DFT results

Q: What does r²SCAN give for orthorhombic Ti$_{5}$NbPt$_{6}$ intermetallic (Cmmm)?
A: The field gradient Vzz (Nb) is 1.56 ×10²¹ V/m².

Task: estimate the r²SCAN result for hexagonal zirconium iridium aluminum silicide Zr$_{3}$IrAl$_{3}$Si$_{2}$ (P$\bar{6}$2m).
Answer: quadrupole coupling size (Ir) 17.8 MHz and highest NQR line (Ir) 8.88 MHz

Task: estimate the HSE result for Ta$_{\mathrm{In}}$ in indium phosphide InP.
Answer: transition level above valence band (+2/+1) 0.48 eV, transition level below conduction band (+2/+1) 0.93 eV, transition level above valence band (+1/0) 0.91 eV and transition level below conduction band (+1/0) 0.51 eV

Task: estimate the HSE06 + SOC result for the junction between In$_{x}$Al$_{1-x}$P (x = 0.5625) and In$_{x}$Al$_{1-x}$P (x = 0.875) grown on In$_{0.5625}$Al$_{0.4375}$P(110).
Answer: electron barrier from the first layer into the second -0.240 eV

Q: What does r²SCAN give for hexagonal TiAuZn intermetallic (P$\bar{6}$m2)?
A: The field gradient Vzz (Au) is 20.7 ×10²¹ V/m² and the field gradient's asymmetry (Au) is 0.01.

Task: estimate the r²SCAN result for ZrCo2Ga3 (P6/mmm) (remark: The state that began with all its spins parallel has lost its moments, and lies 9.2 meV per spin above this order in r2SCAN, which is far less than parallel spins do in the model. So its spins don't follow the model, and none of these values can be relied on).
Answer: Curie Weiss temperature -41 K and fastest magnon speed 82 km/s

Q: What does r²SCAN give for triclinic GaInS$_{3}$SeZn (P1)?
A: The rms displacement along one axis at 0 K (Zn) is 0.049 Å, the rms displacement along one axis at 0 K (In) is 0.041 Å, the rms displacement along one axis at 0 K (Ga) is 0.045 Å, the rms displacement along one axis at 0 K (Se) is 0.044 Å and the rms displacement along one axis at 0 K (S) is 0.053 Å.

Task: estimate the r²SCAN result for CuIn2AsS2 (#119).
Answer: rms displacement along one axis at 0 K (Cu) 0.057 Å, rms displacement along one axis at 0 K (In) 0.042 Å, rms displacement along one axis at 0 K (As) 0.044 Å and rms displacement along one axis at 0 K (S) 0.052 Å

Task: estimate the r2SCAN shifted to the HSE06 gap result for trigonal barium palladium platinum oxide BaPdPtO$_{6}$ (P312).
Answer: refractive index at 589 nm 0.99

Q: What does r2SCAN+rVV10 with HSE06 band edges give for I4mm Pb2ZrTiO6(110) [perovskite (100)] on C2/c Li3TaO4(001)?
A: The valence offset (film less substrate) is 1.15 eV and the conduction offset (film less substrate) is -1.90 eV.

Task: estimate the r²SCAN result for tetragonal LaPd$_{8}$Pt$_{4}$ intermetallic (I4/mmm).
Answer: field gradient Vzz (Pt) 5.38 ×10²¹ V/m² and field gradient's asymmetry (Pt) 0.13

Task: estimate the r²SCAN result for the Mössbauer signal from 193Ir nuclei in orthorhombic La$_{2}$RhIr intermetallic (Amm2).
Answer: quadrupole splitting (Ir) 2.82 mm/s, field gradient Vzz (Ir) 18.1 ×10²¹ V/m² and field gradient's asymmetry (Ir) 0.27

Task: estimate the r²SCAN result for Zr3Rh2 (P4/mmm).
Answer: electrons outside the atoms per formula unit 0.06

Task: estimate the r²SCAN result for orthorhombic barium calcium palladium oxide Ba$_{2}$CaPd$_{3}$O$_{6}$ (Fmmm) (at 300 K).
Answer: median free path (heat carriers) 5.3 nm, median speed (heat carriers) 1.9 km/s and median lifetime (heat carriers) 3.1 ps

Task: estimate the r2SCAN + SOC result for orthorhombic Pd$_{4}$Ag intermetallic (Immm).
Answer: magnetic anisotropy constant 1.00 MJ/m³ and magnetic anisotropy energy 0.12 meV per magnetic atom

Q: What does r²SCAN give for Sr3Fe(CN)3 (P-3)?
A: The volume is 17.8 Å³ per atom.